First-principles data

When Bi1 Co2 Ti8 [C2/m] is calculated with r2SCAN, the ΔHf is -0.16 eV per atom.

We ran r²SCAN+rVV10 on Br3 Ho1 [C2/m] and found that its mh* (DOS) is 3.0 m_e, its Nv at room temperature is 1.3e+20 per cm³ and its valence-band separation Ev1 − Ev2 is 0.11 eV.

When Cs2 F5 Na1 O1 Ru1 [I4mm] is calculated with r2SCAN, the n-type DOS effective mass is 17 m_e, the effective conduction band density of states (300 K) is 1.7e+21 per cm³, the gap to the next-higher conduction band in the same spin channel is 0.00 eV, the mh* (DOS) is 27 m_e, the Nv at room temperature is 3.5e+21 per cm³ and the spacing between the uppermost valence band and the next one of like spin is 0.31 eV.

We ran r2SCAN on Mn2 Pt9 Zn1 [P4/mmm] and found that its Mn magnetic moment is 4.05 Bohr magnetons.

When Mn9 Sc1 Ta2 [R3̄m] is calculated with r2SCAN, the mean Sc Bader volume is 11.6 Å3, the mean Ta Bader volume is 17.4 Å3 and the mean Mn Bader volume is 14.5 Å3.

We ran r²SCAN+rVV10 on Hg3 S1 Se2 [Cmc2₁] and found that its B/G ratio is 4.45, its vl is 3.02 km s⁻¹, its vt is 1.26 km s⁻¹, its Debye sound velocity vD is 1.42 km s⁻¹, its θ_Debye is 140 K and its κph,min is 0.34 W/mK.

When elpasolite-type K₂LiFeF₆ [Fm3̄m] is calculated with r²SCAN+U, the shear modulus G is 30.4 GPa, the Young's modulus is 77.1 GPa, the Poisson's ratio σ is 0.27, the mass per unit volume is 3.32 g/cm3, the inverse volume compressibility is 54.9 GPa and the universal anisotropy is 0.49.

When Ag1 Sc1 Se1 Sr1 Te2 [Cmcm] is calculated with r²SCAN+rVV10, the B/G ratio is 1.85, the vl is 3.79 km s⁻¹, the vt is 2.12 km s⁻¹, the Debye sound velocity vD is 2.36 km s⁻¹, the θ_Debye is 235 K and the κph,min is 0.50 W/mK.

When Ge1 Li1 O4 Rh1 [Imma] is calculated with r2SCAN, the mean Bader effective charge QB of Li is 0.91 e, the mean Bader effective charge QB of Rh is 1.34 e, the mean Bader effective charge QB of Ge is 2.45 e and the mean Bader effective charge QB of O is -1.18 e.

We ran r²SCAN+rVV10 on YS2Cl2 [P-1] and found that its mh* (DOS) is 10 m_e, its Nv at room temperature is 8.1e+20 per cm³ and its valence-band separation Ev1 − Ev2 is 0.58 eV.

When Ga1 Np1 U1 [P1̄] is calculated with r2SCAN, the magnetization M is 0.00 μB/atom.

We ran r²SCAN+rVV10 on H1 Mn1 N1 O1 [R3m] and found that its nearest-neighbour N–H distance is 1.03 Å, its nearest-neighbour O–H distance is 1.81 Å and its nearest-neighbour Mn–N distance is 1.93 Å.

We ran r2SCAN on Cu1 O6 Pd1 Y2 [P2₁/c] and found that its volume per atom is 11.3 Å^3/atom.

When Nb1 Ti1 V1 W1 [F4̄3m] is calculated with r2SCAN, the absolute local spin moment on Ti including SOC is 0.77 Bohr magnetons, the absolute local spin moment on Nb including SOC is 0.17 Bohr magnetons, the absolute local spin moment on V including SOC is 1.50 Bohr magnetons, the absolute local spin moment on W including SOC is 0.37 Bohr magnetons and the total spin moment (SOC included) is 2.50 μB per formula unit.

We ran r²SCAN+U on Cr1 Cu3 F12 Tl2 [C2/m] and found that its mean Bader effective charge QB of Tl is 0.93 e, its mean Bader effective charge QB of Cu is 1.46 e, its mean Bader effective charge QB of Cr is 2.32 e and its mean Bader effective charge QB of F is -0.71 e.

When Ba1 Cu1 O7 P2 [P1̄] is calculated with r2SCAN, the shear modulus G is 32.9 GPa, the Young's modulus is 84.5 GPa, the Poisson's ratio σ is 0.28, the mass per unit volume is 4.36 g/cm3, the inverse volume compressibility is 56.5 GPa and the universal anisotropy is 1.8.